First-principles data

Fe1 Ni1 V6 (space group Pm-3, #200)
functional: LAK
density of states within about 0.4 eV of the Fermi energy: 0.820 states/eV per atom